DFT results

r²SCAN+rVV10 predicts that C$_{2}$H$_{3}$KN$_{10}$O$_{3}$ in P2$_{1}$/c, no. 14 has an average Bader volume of K of 19.6 Å3, an average Bader volume of C of 5.1 Å3, an average Bader volume of O of 17.0 Å3, an average Bader volume of N of 11.8 Å3 and an average Bader volume of H of 2.0 Å3.

DFT-r2SCAN predicts that H6 Ra1 Si1 in R$\bar{3}$m, no. 166 has an average Bader volume of Ra of 29.4 Å3, an average Bader volume of Si of 4.6 Å3 and an average Bader volume of H of 10.3 Å3.

r²SCAN+rVV10 predicts that Ba1 Bi1 Ga1 in P6$_{3}$mc, no. 186 has an average Bader volume of Ba of 30.7 Å3, an average Bader volume of Ga of 26.5 Å3 and an average Bader volume of Bi of 43.7 Å3.

DFT-r2SCAN predicts that F6 Na2 Rh1 in P4$_{2}$/mnm, no. 136 has an average Bader volume of Na of 8.2 Å3, an average Bader volume of Rh of 10.6 Å3 and an average Bader volume of F of 16.1 Å3.

r²SCAN+rVV10 predicts that Ba1 Cu1 Ge1 Sr1 in R3m, no. 160 has an average Bader volume of Ba of 41.7 Å3, an average Bader volume of Sr of 43.4 Å3, an average Bader volume of Cu of 21.6 Å3 and an average Bader volume of Ge of 31.8 Å3.

r²SCAN+U gives Mg30 Ni1 O32 Sr1 in P4/mmm, no. 123 an average Bader volume of Sr of 13.1 Å3, an average Bader volume of Mg of 4.5 Å3, an average Bader volume of Ni of 8.8 Å3 and an average Bader volume of O of 14.2 Å3.

DFT-r2SCAN gives Al3 Hf3 Pd1 in Cmcm, no. 63 an average Bader volume of Hf of 17.3 Å3, an average Bader volume of Pd of 25.6 Å3 and an average Bader volume of Al of 16.4 Å3.

DFT-r2SCAN gives YZn2 in Imma an average Bader volume of Y of 16.6 Å3 and an average Bader volume of Zn of 21.3 Å3.

r²SCAN+U gives Cl13 Li1 Mo6 in P$\bar{1}$, no. 2 an average Bader volume of Li of 3.9 Å3, an average Bader volume of Mo of 13.2 Å3 and an average Bader volume of Cl of 30.3 Å3.

r²SCAN+rVV10 predicts that Cl3 Ga1 K1 in P2$_{1}$/c, no. 14 has an average Bader volume of K of 21.7 Å3, an average Bader volume of Ga of 14.8 Å3 and an average Bader volume of Cl of 35.1 Å3.

DFT-r2SCAN predicts that C3 Sc2 V1 in Pbam, no. 55 has an average Bader volume of Sc of 9.6 Å3, an average Bader volume of V of 8.9 Å3 and an average Bader volume of C of 13.5 Å3.

DFT-r2SCAN gives Cr4 O2 S1 Se1 in Pm, no. 6 an average Bader volume of Cr of 11.7 Å3, an average Bader volume of O of 12.0 Å3, an average Bader volume of Se of 24.6 Å3 and an average Bader volume of S of 22.7 Å3.

DFT-r2SCAN predicts that Fe2NiAuN in P4/mmm has an average Bader volume of Fe of 9.7 Å3, an average Bader volume of Ni of 10.3 Å3, an average Bader volume of Au of 20.1 Å3 and an average Bader volume of N of 8.7 Å3.

DFT-r2SCAN predicts that Ir3 Lu2 Si5 in Ibam, no. 72 has an average Bader volume of Lu of 13.9 Å3, an average Bader volume of Ir of 24.0 Å3 and an average Bader volume of Si of 12.3 Å3.

DFT-r2SCAN predicts that CaCu4P3 in P4/mmm has an average Bader volume of Ca of 12.5 Å3, an average Bader volume of Cu of 12.4 Å3 and an average Bader volume of P of 18.4 Å3.

DFT-r2SCAN gives LaPdCuAl2 in P4/nmm an average Bader volume of La of 22.2 Å3, an average Bader volume of Pd of 25.0 Å3, an average Bader volume of Cu of 24.6 Å3 and an average Bader volume of Al of 11.9 Å3.

r²SCAN+rVV10 gives C$_{7}$H$_{13}$ClOPdS in P$\bar{1}$, no. 2 an average Bader volume of Pd of 18.9 Å3, an average Bader volume of H of 6.2 Å3, an average Bader volume of C of 8.8 Å3, an average Bader volume of O of 17.5 Å3, an average Bader volume of S of 19.4 Å3 and an average Bader volume of Cl of 26.4 Å3.

DFT-r2SCAN gives Ba3 In4 Rh2 in C2/m, no. 12 an average Bader volume of Ba of 29.4 Å3, an average Bader volume of Rh of 25.4 Å3 and an average Bader volume of In of 32.3 Å3.

DFT-r2SCAN predicts that Ga2 In1 Pd7 in I4/mmm, no. 139 has an average Bader volume of Pd of 17.7 Å3, an average Bader volume of In of 14.8 Å3 and an average Bader volume of Ga of 11.5 Å3.

r²SCAN+rVV10 predicts that AgS2Cl in C2/m has an average Bader volume of Ag of 18.1 Å3, an average Bader volume of S of 21.3 Å3 and an average Bader volume of Cl of 28.8 Å3.

DFT-r2SCAN predicts that La3Ni3In8 in C2/m has an average Bader volume of La of 23.5 Å3, an average Bader volume of Ni of 17.9 Å3 and an average Bader volume of In of 24.5 Å3.

DFT-r2SCAN gives Mn4 Mo1 Ru1 in F$\bar{4}$3m, no. 216 an average Bader volume of Mo of 15.9 Å3, an average Bader volume of Mn of 11.4 Å3 and an average Bader volume of Ru of 17.8 Å3.

r²SCAN+rVV10 predicts that AuF in Pnma has an average Bader volume of Au of 17.9 Å3 and an average Bader volume of F of 11.4 Å3.

DFT-r2SCAN predicts that Sc4Mg3In in R-3m has an average Bader volume of Sc of 16.5 Å3, an average Bader volume of Mg of 23.8 Å3 and an average Bader volume of In of 45.2 Å3.